Computed values

Q: What does B3LYP-D4/C-PCM give for transition state 2 for aqueous-phase rupture of the Ga–P bond by H₂O in a Ga(OH)<sub>2</sub>(H<sub>2</sub>O)-PH<sub>2</sub> cluster representing GaP (1 further explicit water, in pure water, hydrolysis; at this point: Ga-P breaks)?
A: The r(Ga–P_leaving) is 3.293 angstrom and the magnitude of the imaginary wavenumber is 103 cm^-1.